The (110) surface plane of RuFe2Ni [#123] (8.4 Å film) was studied in LDA (VWN) (remark: doubtful: it includes the strain energy of another functional's geometry), where its specific surface energy equals 2.5 J m⁻².

Within PBEsol, the (11-20) surface plane of ordered Mg0.5Zn0.5Se [#160] (8.2 Å film) is found to have a specific surface energy of 0.4 J m⁻².